Within r2SCAN+rVV10 with HSE06 band edges, Ni(111) bonded to TiO₂(101) (rutile type) is found to have a barrier height Φ_Bn of 0.59 eV. When Ni on TiO2 (rutile) is measured, the Schottky barrier for electrons is 1.1 eV (film, 298 K, effective barrier, thermally grown oxide on Ti, current-voltage).
Within r2SCAN with HSE06 band edges, the Y₃Au₂/AlAs(001) contact (remark: this method failed its lab check) is found to have a barrier height Φ_Bn of 0.24 eV and a barrier height Φ_Bp of 1.75 eV.
Within r2SCAN+rVV10, Fm3̄m ThGe(100)/Pca2₁ HfO₂(100) (remark: this method failed a lab check: work of separation) is found to have a work of interfacial separation of 1.51 J m⁻².
Within r2SCAN+rVV10 with HSE06 band edges, single-layer WSSe (Se side down) contacted by Ni(100) (remark: this method failed a lab check: a barrier's change between two contacts, against spectra) is found to have a barrier height Φ_Bn of 0.992 eV and a barrier height Φ_Bp of 0.938 eV.
substitutional Pt on the Ti site at the TiN(001)/InP(001) interface (sheet concentration of 1.43×10¹⁴ atoms/cm²) was studied in r2SCAN (remark: the contact is strongly strained; an idealized interface; this method failed its lab check on Si and Ge), where its energy difference between the Ti-substitutional interface site and the main interface site (former minus latter) equals 0.00 eV, its ΔE vs. main interface site (Ti site, TiN atomic layer 1) equals 2.14 eV and its E_rel (Ti site, TiN interior, main interface site = 0) equals 4.22 eV.
CuPd(110) bonded to spinel-structured ZnGa₂O₄(001) was studied in r2SCAN+rVV10 with HSE06 band edges, where its barrier height Φ_Bn equals 1.36 eV.
Within r2SCAN, the Nb₃Pb/3C-SiC(110) contact is found to have an interface energy of 1.40 J m⁻².
Within HSE06 + SOC, Hg₀.₅₆₂₅Mg₀.₄₃₇₅S₀.₅₆₂₅Te₀.₄₃₇₅/Hg₀.₅Zn₀.₅S₀.₉₃₇₅Se₀.₀₆₂₅ grown on Hg₀.₂₅Cd₀.₇₅S(001) is found to have a CBO (second layer − the first layer) of -0.104 eV, a VBO (first layer − the second layer) of 0.591 eV, a computed bandgap of the first layer of 0.801 eV and a computed bandgap of the second layer of 1.288 eV.
Within a dielectric-dependent hybrid + SOC, KTaO₃/KNbO₃ grown on SrTiO₃(001) is found to have a VBO (first layer − the second layer) of -0.199 eV, a computed bandgap of the first layer of 3.854 eV and a computed bandgap of the second layer of 2.983 eV.
Within r2SCAN, YSi on Si(110), with segregated Li is found to have an interface energy of 0.66 J m⁻².
C2/m As₂Te₃(001)/P3̄m1 SrZn₂P₂(0001) was studied in r2SCAN+rVV10, where its work of interfacial separation equals 0.51 J m⁻², its shortest interatomic distance across the interface equals 2.59 Å and its interface dipole potential step ΔV equals -0.48 eV.
Within r2SCAN+rVV10 with HSE06 band edges, the F4̄3m VFeSb(110)/I4̄2d SiO₂(100) heterojunction is found to have a VBO (film − the substrate) of 4.09 eV and a CBO (film − the substrate) of -2.29 eV.